{"compound": "zinc-blende GaP", "space_group": "F-43m", "system": "Bi_P", "method": "r2SCAN", "Bader charge of the Bi atom (defect charge 0) [e]": -0.41}